Calculated properties

r²SCAN+U predicts that Li3Mn3Ti2O10 in C2/m has a B0 of 84 GPa.
r2SCAN predicts that Sr₂Mg₂Zn₁₅ in R3̄m, No. 166 has a B0 of 66 GPa.
r2SCAN predicts that Sr₃PbNiO₆ in R3̄c, No. 167 has a B0 of 111 GPa.
PBEsol predicts that V3B2 in P4/mbm has a B0 of 274 GPa.
r2SCAN predicts that TiCrC₂ in P6₃/mmc, No. 194 has a B0 of 258 GPa.
r2SCAN predicts that RbLuSe2 in R-3m has a B0 of 41 GPa.
r2SCAN predicts that Ru₇IrO₁₆ in Immm, No. 71 has a B0 of 264 GPa.
r2SCAN gives Ni₅Ir₆ in P1̄, No. 2 a B0 of 292 GPa.
r2SCAN predicts that Gd₂Ni₃ in Cmce, No. 64 has a B0 of 101 GPa.
r²SCAN+rVV10 gives Sn₄P₃ in R3̄m, No. 166 a B0 of 60 GPa.
r2SCAN predicts that Ti₄NbN₅ in I4/m, No. 87 has a B0 of 302 GPa.
r²SCAN+rVV10 gives Ca₂Bi₂Se₅ in Pnma, No. 62 a B0 of 39 GPa.
r2SCAN predicts that Hf₃NbMn₈ in P3m1, No. 156 has a B0 of 96 GPa.
r2SCAN predicts that LaIr₂B₂C in I4/mmm, No. 139 has a B0 of 227 GPa.
r2SCAN gives LiCa₂Si₃ in Pnnm, No. 58 a B0 of 52 GPa.
r2SCAN predicts that GdO(NO₃) in Aem2, No. 39 has a B0 of 31 GPa.
r²SCAN+rVV10 predicts that Ca₈In₃ in P1̄, No. 2 has a B0 of 28 GPa.
r²SCAN+rVV10 predicts that CaMgSb in I4/mmm has a B0 of 48 GPa.
r2SCAN gives C14 FeBe₂ in P6₃/mmc, No. 194 a B0 of 154 GPa.
r2SCAN predicts that LiYNi₂Ge₂ in Pmc2₁, No. 26 has a B0 of 101 GPa.
r²SCAN+U+rVV10 gives InVTe₂O₈ in P2₁/c, No. 14 a B0 of 51 GPa.
r2SCAN predicts that CoHf₂N₂ in I4/mmm, No. 139 has a B0 of 257 GPa.
r2SCAN predicts that Ca6SiO8 in Fm-3m has a B0 of 121 GPa.
r2SCAN predicts that La₂RhSi in Amm2, No. 38 has a B0 of 66 GPa.